Computed values

[DFT-HSE06] AgBSe2 (I-42d) (remark: doubtful): orientationally averaged effective hole mass (harmonic average) = 0.368 m_0